Computed values

At the rev-vdW-DF2 level, an adlayer of atomic O on Si-terminated C49-TiSi2(021) (axes a < c < b) (1.36 nm² cell) (remark: not checked against measurements) shows a mean energy of formation per adsorbate from O2(g) at 0.7 per nm² of -3.75 eV, a mean energy of formation per adsorbate from O2(g) at 2.2 per nm² of -3.74 eV and a mean energy of formation per adsorbate from O2(g) at 3.7 per nm² of -3.71 eV. At the rev-vdW-DF2 level, an adlayer of (CH3)3CN on Mo(110) (1.12 nm² cell) (remark: not checked against measurements; a forced packing, past saturation) shows a mean formation energy per adsorbate at 4.5 per nm², referenced to CH4(g), NH3(g) and H2(g) of 1.88 eV. According to rev-vdW-DF2, Ti-adatom-covered TiSi(210) (Si-terminated, axes b < c < a) (periodic surface cell of 0.97 square nanometres) (remark: not checked against measurements) has an average formation energy per adsorbed species at 1.0 per square nanometre, referred to solid titanium of 1.12 eV and an average formation energy per adsorbed species at 16.4 per square nanometre, referred to solid titanium of 0.25 eV. According to rev-vdW-DF2, an adlayer of OH on Si-terminated MnP-type RhSi(011) (axes b < a < c) (1.58 nm² cell) (remark: not checked against measurements; the surface itself rearranges; at best metastable in rev-vdW-DF2; lies above a mixture of thinner and denser layers in rev-vdW-DF2) has a mean formation energy per adsorbate at 13.3 per nm², against H2O(g) and H2(g) of -0.61 eV. At the optB88-vdW//rev-vdW-DF2 level, atomic chlorine overlayer on the ruthenium (0001) surface (periodic surface cell of 1.02 square nanometres) shows a mean energy of formation per adsorbate from Cl2(g) at 1.0 per nm² of -2.57 eV, a mean energy of formation per adsorbate from Cl2(g) at 2.9 per nm² of -2.58 eV, a mean energy of formation per adsorbate from Cl2(g) at 3.9 per nm² of -2.59 eV, a mean energy of formation per adsorbate from Cl2(g) at 5.9 per nm² of -2.50 eV, a mean energy of formation per adsorbate from Cl2(g) at 6.9 per nm² of -2.43 eV and a mean energy of formation per adsorbate from Cl2(g) at 7.9 per nm² of -2.31 eV. According to rev-vdW-DF2, an adlayer of atomic F on Pt(111) (1.29 nm² cell) (remark: at best metastable in rev-vdW-DF2; may be far too high, as forms that rebuild the surface were set aside) has a mean energy of formation per adsorbate from F2(g) at 19.4 per nm² of -1.13 eV. According to optB88-vdW//rev-vdW-DF2, the NH2 adlayer on the Al-terminated RuAl(100) surface (periodic surface cell of 1.07 square nanometres) (remark: not checked against measurements; the surface itself rearranges) has a mean formation energy per adsorbate at 9.3 per nm², against NH3(g) and H2(g) of -0.92 eV, a mean formation energy per adsorbate at 11.2 per nm², against NH3(g) and H2(g) of -0.81 eV, a mean formation energy per adsorbate at 13.0 per nm², against NH3(g) and H2(g) of -0.51 eV and a mean formation energy per adsorbate at 14.0 per nm², against NH3(g) and H2(g) of -0.34 eV. At the rev-vdW-DF2 level, adsorbed CH3C on the (111) surface of iridium (periodic surface cell of 1.03 square nanometres) (remark: a forced packing, past saturation) shows a mean formation energy per adsorbate at 10.7 per nm², against CH4(g) and H2(g) of 1.55 eV and a mean formation energy per adsorbate at 11.6 per nm², against CH4(g) and H2(g) of 1.83 eV.